{"compound": "Ag", "space_group": "Fm-3m", "system": "vacancy-assisted W migration, substituting for Ag, as a complex with a vacant Ag site", "method": "RPBE on r²SCAN geometries", "magnetic moment of W (at the transition state) [μB]": 2.84}